Simulation summary

interstitially dissolved subsurface C in TiN(100), 1.4 C/nm², most stable site at a depth of 2.15–4.3 Å / rev-vdW-DF2 (remark: a host atom moved far off its site) / vibrational wavenumber of C in the frozen host (lowest of its three modes) 457 cm^-1 / vibrational wavenumber of C in the frozen host (intermediate mode of three) 563 cm^-1 / C local vibrational mode (LVM) frequency, highest of three, host frozen 903 cm^-1
interstitial C atom beneath the ZrSi2(021) surface with Si termination, b > a > c, C at 1.6 atoms nm⁻², most stable shallow subsurface site (≤ 2.58 Å) / rev-vdW-DF2 (remark: a host atom moved far off its site) / vibrational wavenumber of C in the frozen host (lowest of its three modes) 289 cm^-1 / vibrational wavenumber of C in the frozen host (intermediate mode of three) 383 cm^-1 / C local vibrational mode (LVM) frequency, highest of three, host frozen 727 cm^-1